Simulation summary

bare, unpassivated (110) InP, surface In atom (bonded to 3 P, and to O of the adsorbate; 0.2 Å below the adsorbate-free surface's top heavy atom) beside the adsorbed product of the step H2O → OH* + H* (H2O dissociates at a bond to H), θ = 0.68 nm⁻² / r²SCAN ΔSCF on r²SCAN+rVV10 geometries (remark: its lab check passed, but had no case like this; its calibration, in a metal, may not carry over; the product may have lower forms) / In 3d5/2 BE (vs. E_vac of the adsorbate-free surface, one-point calibration to experiment): 448.87 eV